the gas-phase reaction SeMe(SH) → SeMe + SH was studied in PBE0-D3(BJ), where its interatomic distance from selenium to the sulfur atom of the leaving ligand in the reactant equals 2.184 Å, its cumulative Wiberg-Mayer bond order of the leaving ligand to the remaining fragment equals 1.02, its relaxed force constant of the bond that breaks equals 235 N/m, its net Bader charge on the leaving group in the reactant equals -0.15 e and its ΔE_elec for dissociation into unrelaxed fragments equals 264 kJ/mol.